GaAlNP(11-20) [P3m1], d_slab = 7.0 Å by r2SCAN → ionization potential (IP) 5.6 eV
Ge2Sb2Te5 [Cm] by PBE → V/N 32 A^3/atom
NaLi3Nb4N8 [R-3m] by PBEsol → me* 0.55 m_0
GaAlNAs [R3m] by PBE+D3 → N(E) within ~0.2 eV of EF 0.147 states/eV per atom
WSSe [Cm] by MACE-MPA-0+D3(BJ) (machine-learned potential) → formation energy per atom -0.8 eV per atom
NbMoN2 (niobium molybdenum nitride) [P-6m2], neutral Mo-on-Nb antisite (Mo_Nb), 36-atom supercell, referenced to the pure elements by PBE (remark: doubtful: it includes the strain energy of another functional's geometry) → formation enthalpy 1.6 eV
B6As2PSb3 [P31m] by PBE → me* 0.33 m_0
zinc oxide (ZnO), (10-10)-cut slab, ca. 14 Å thick by HSE06@PBE → electron affinity 4.9 eV